* CoAuSi₂ (Pmc2₁): PET-OMat-S (machine-learned potential) volume 14 Å³ per atom
* W₂CoIr₃ (R3̄m): rVV10 (remark: not the ground state; doubtful: the result may owe much to the strain of another method's geometry) net magnetic moment 0.2 μB per atom
* AlAs, (110)-oriented film, thickness of about 8 Å, with substitution of the outermost As by Sb: PBEsol calculated band gap 0.4 eV
* Cd5S3Se2 (R-3m), (11-20) surface, 4.0 Å film: r2SCAN+D4 ionization potential 5.6 eV
* MgCd₂SeTe₂ (P3m1), neutral tellurium-site vacancy (next to 4 Cd), 24-site supercell, all Δμ = 0 relative to the elemental phases: PBE+D3 (remark: doubtful: it includes the strain energy of another functional's geometry) formation energy 2.7 eV
* ordered Fe₂As₀.₅P₀.₅ (P4mm): PBE (remark: not the ground state) density of states within about 0.4 eV of the Fermi level 0.967 states/eV per atom, spin polarisation near the Fermi level -55.79 %, largest spin moment on one atom 2.365 μB
* ordered InGa₀.₅Al₀.₅O₃ (R3), neutral lithium interstitial, 40-site supercell, all Δμ = 0 relative to the elemental phases: PBE+D3 (remark: doubtful: it includes the strain energy of another functional's geometry) formation energy 0.2 eV
* CuPt-ordered GaAs₀.₅Sb₀.₅, gallium-site aluminum (next to 3 As and 1 Sb), substituted fraction x = 1/14: r2SCAN lattice constant a 4.177 Å, lattice constant c 20.49 Å, mean distance from the doped site to its 4 nearest neighbours 2.560 Å, change in volume per atom -0.122 %